DFT results

We ran a collision-limit estimate on r2SCAN-D4//PBE0-D3(BJ) on the gas-phase reaction BMe2(CH2SiMe3) → BMe2 + CH2SiMe3 (remark: not checked against measurements) and found that its upper bound on log10(k∞/s⁻¹) at 200 °C is -24.5, its upper bound on log10(k∞/s⁻¹) at 300 °C is -16.6 and its upper bound on log10(k∞/s⁻¹) at 400 °C is -11.1.